{"compound": "K3Rb5Se8Th2", "space_group": "P1, no. 1", "method": "r2SCAN", "volume [Å³/atom]": 39.5}
{"compound": "MoS5Te3W3", "space_group": "P3m1, no. 156", "method": "rVV10", "lattice constant a [Å]": 3.344, "lattice constant c [Å]": 26.37}
{"compound": "rutile SnO2", "space_group": "P42/mnm", "system": "P substituting for O, 12.5% P", "method": "r2SCAN", "lattice constant a [Å]": 5.033, "lattice constant c [Å]": 3.264, "mean distance from the doped site to its 3 nearest neighbours [Å]": 2.414, "change in volume per atom [%]": 13.62}
{"compound": "BaCu2Mg", "space_group": "R-3m, no. 166", "method": "r2SCAN", "calculated band gap [eV]": 0.00}
{"compound": "Al5As6Ga2InP2", "space_group": "Cm, no. 8", "method": "PET-MAD-S 1.6+D3(BJ) (machine-learned potential)", "formation energy [eV/atom]": -0.53}
{"compound": "TaW4(100) surface", "space_group": "I4/m, no. 87", "system": "thickness t = 10.7 Å", "method": "LDA", "density of states within about 0.2 eV of the Fermi level [states/eV per atom]": 0.765}
{"compound": "YSi2", "space_group": "P6/mmm", "system": "(10-11) surface, 15.7 Å film", "method": "PBEsol", "density of states within about 0.2 eV of the Fermi level [states/eV per atom]": 0.514}
{"compound": "Zr2N2O", "space_group": "I4/mmm", "system": "(101) surface, 3.8 Å film", "method": "HSE06", "ionization potential [eV]": 5.76}